DFT results

PBEsol on HSE06 geometries gives a substitutional Ag dopant in diamond (carbon) (charge -1, spin 1, about C3v symmetry, nucleus: C with 4 C at 1.54 to 1.57 Å, 2.93 Å from the atom with the most spin, mean of 6 alike) a ¹³C isotropic hyperfine parameter a_iso of 3.69 MHz, a dipolar part of the ¹³C hyperfine interaction, (A∥ − A_iso)/2 of 0.58 MHz and a Voronoi spin population of the atom of 0.009 electrons.
r²SCAN on HSE06 geometries gives a N–Cl defect pair (N(C)–Cl(C)) in 4H-silicon carbide (4H polytype, charge +1, spin 1/2, on the hexagonal site of C and the hexagonal site of C, about C1 symmetry, nucleus: C with 4 Si at 1.87 to 1.89 Å, 4.36 Å from the atom with the most spin) (remark: in a test radical the isotropic part was over 25% off the all-electron value) a ¹³C isotropic hyperfine parameter a_iso of 21.1 MHz and a dipolar part of the ¹³C hyperfine interaction, (A∥ − A_iso)/2 of 1.20 MHz.
DD-PBE0 on HSE06 geometries predicts that a C–Be defect pair (C(N)–Be(B)) in hexagonal boron nitride (at the measured lattice, charge +1, spin 1/2, about Cs symmetry, nucleus: C with 2 B at 1.53 Å and 1 Be at 1.75 Å, part of the defect, 2.59 Å from the atom with the most spin) has a ¹³C isotropic hyperfine parameter a_iso of 22.6 MHz, a dipolar part of the ¹³C hyperfine interaction, (A∥ − A_iso)/2 of -35.9 MHz and a Voronoi spin population of the atom of -0.119 electrons.